Simulation summary

Task: estimate the r²SCAN result for an In atom (with a share of the trapped electrons; neighbours O at 2.17, 2.18, 2.21 and 2.52 Å; nearest metal Zn at 2.73 Å; 3.26 Å from the defect) at interstitial H (charge -1; as a hydroxyl; nearest metals Zn at 2.3 Å, In at 2.6 Å, In at 2.8 Å, Zn at 2.9 Å and In at 2.9 Å) in amorphous In-Ga-Zn-O (In:Ga:Zn = 5:1:6) (remark: a learned potential made the glass; it may ionize in a larger cell; metals trap two of the electrons, and in HSE06 such forms are almost never as stable as charge +1).
Answer: gain of s electrons in the atom's sphere (relative to the same atom without the defect) 0.15

Task: estimate the CCSD(T)//PBE0-D3(BJ) result for the gas-phase reaction SnH3(OMe) → SnH4 + HCHO (remark: not checked against measurements).
Answer: activation enthalpy at 298 K (one step) 232.2 kJ/mol

Q: What does r²SCAN+rVV10 on rev-vdW-DF2 geometries give for Ru adatom on free-standing 1L 1H-TaS₂ with one V_Ta point defect (remark: this method missed its lab check; noisy, as this method makes the sheet falsely magnetic)?
A: The binding energy (at its deepest site, against the free atom, positive if bound) is 11.39 eV and the energy relative to an adatom on the pristine sheet (at its deepest site) is -6.96 eV.

Task: estimate the ωB97X-D3(BJ) result for the gas-phase conversion of AlH(CH₃)₂ to Al(SiHCl₂)(CH₃)₂ via silylation by SiH₂Cl₂ with release of H₂.
Answer: reaction entropy at 298 K and 1 bar -22.7 J/(mol K) and zero-point contribution to the reaction enthalpy -10.3 kJ/mol

Task: estimate the a mean-field microkinetic model on optB88-vdW//rev-vdW-DF2 (worse than guessing on published processes) result for thermal ALD of Mo3Si on Si-terminated Mo3Si(110) from MoI4, then Si3H8 (doses: 10 Pa for 2 s then 100 Pa for 10 s, with 5 s purges) (remark: this model missed its lab check; growth from the precursor alone may be false; some by-products' volatility is assumed; self-limited growth, off the film's composition).
Answer: net Mo growth per cycle (100 °C) 6.4 atoms/nm² and net Si growth per cycle (100 °C) 13 atoms/nm²

Task: estimate the transition-state theory on ωB97M(2)//PBE0-D3(BJ) result for the gas-phase reaction SiCl4 + HF → SiFCl3 + HCl (remark: not checked against measurements; the barrier from the reactants' complex may be much higher).
Answer: log10 of the rate per molecule in s⁻¹ under 100 Pa of the co-reactant (200 °C) -10.7, log10 of the rate per molecule in s⁻¹ under 100 Pa of the co-reactant (300 °C) -8.2 and log10 of the rate per molecule in s⁻¹ under 100 Pa of the co-reactant (400 °C) -6.5

Task: estimate the rev-vdW-DF2//r²SCAN+rVV10 result for AlMe3 adsorbed on hydroxylated monoclinic HfO2(-111), with 2.3 terminal OH and 2.3 bridging OH per nm² (intact molecule, surface coverage 0.76 nm^-2) (remark: not checked against measurements; counts from the monomer, though the vapour can be largely dimers).
Answer: adsorption energy (negative if bound) -1.65 eV

Q: What does optB88-vdW//r²SCAN+rVV10 give for the reaction Hf(OtBu)4 → C16H35HfO4* + H* (by C-H scission; Hf(OtBu)4 = tetrakis(tert-butoxo)hafnium) at a full inhibitor layer of acetylacetone (enol) (bound by Hacac → C5H7O2* + ½ H2; 2.7 per nm²), less one molecule per cell, on bare tungsten(110) (supercell area of 1.48 nm²) (remark: not checked against measurements; its electronic state is in doubt)?
A: The activation barrier (from the adsorbed state) is 0.76 eV.

Q: What does RPBE//r²SCAN+rVV10 give for the reaction AlH3* → AlH3(g) at the added Al atom (originally bonded to 5 F) on α-AlF₃(011̄2) with an added AlF₃ monomer (cell area 1.92 nm²) (remark: not checked against measurements)?
A: The desorption energy of the etch product is 1.31 eV.

Q: What does HSE06 on r²SCAN+rVV10 geometries give for polar orthorhombic (Pca21) HfO2 with Dy on 6.25% of the cation sites and compensating vacancies on 1.56% of the O sites (stress-free, one quasi-random Hf30Dy2O63 cell, uniform polarization reversal with the polar and spacer layers swapping roles) (remark: not checked against measurements; may be too low, as this method's own top may lie elsewhere; another path to the same state is lower)?
A: The switching barrier is 52.1 meV per formula unit.

Q: What does B3LYP-D4/C-PCM give for the second intermediate in the aqueous cleavage of the Si-O bond of Si(OSiH3)2(OH)-OSiH3 (a cluster model of SiO2) by acid hydrolysis with H3O⁺ (3 further explicit waters, etchant at 1 mol/L, associative path; at this point: adduct) (remark: a structure keeps a stray imaginary mode)?
A: The Si-O distance (bond to the leaving group) is 1.950 Å.

Q: What does r²SCAN give for a freestanding 1.77-nm-thick (001)-oriented thin film of niobium arsenide (NbAs) (I4₁md) (12 atomic layers thick, inequivalent surfaces, Nb-terminated top covered by an ordered nitrogen overlayer at 8.3 atoms nm⁻²) (remark: not checked against measurements; for the clean film: magnetic here, unlike the bulk, perhaps spuriously)?
A: The adsorption energy per N atom (against ½ N2, negative if bound, without zero-point energy) is -0.65 eV.